Computed values

trigonal niobium(II) sulfide (P-3m1), Au(Nb), site fraction 1/18 by DFT-PBEsol => N(E) within ~0.4 eV of EF 0.564 states/eV per atom